{"compound": "Mo-terminated A15 Mo3Si(001) / 4 atomic planes of hcp Ru(0001) / Mo-terminated A15 Mo3Si(001) junction", "system": "listed from the bottom up, matched at 4:15:4 surface cells, strained by up to 1.4%, each crystal's close-packed rows turned from the last one's by 14° then 14°", "method": "DFT (r2SCAN)", "remark": "an idealized interface", "sum of net atomic Bader charges in the bottom Mo₃Si per unit area [e/nm²]": 2.3, "net Bader charge per unit area of the Ru [e/nm²]": -4.6, "net Bader charge per unit area of the upper Mo₃Si [e/nm²]": 2.3}